Formula & Space group & Functional & Electron effective mass [m₀] \\
\hline
Sr2Ca2Mg2Sb2AsP & Cm & r2SCAN+D3(BJ) & 0.32 \\